Formula & Space group & System & Method & Remark & Result \\
\hline
Al$_2$SiTe & I$\bar{4}$2d, tetragonal & +2.25% shear strain between [001] and [100] & r2SCAN meta-GGA & - & computed minimum direct energy gap 1.247 eV \\
Zr$_2$VC$_3$ & P4/mmm, tetragonal & - & OFR2 & doubtful: it includes the strain energy of another functional's geometry & enthalpy of formation -0.74 eV/atom \\